{"formula": "B2 Ti1", "sg": "P6/mmm, #191", "case": "platinum-for-titanium substitution", "xc": "r²SCAN", "Bader charge on Pt [e]": -0.17, "atomic magnetic moment of platinum [μ_B]": 0, "defect relaxation volume [Å³]": 3.2, "minimum Pt-B distance [angstrom]": 2.42, "minimum Pt-Ti distance [angstrom]": 3.02}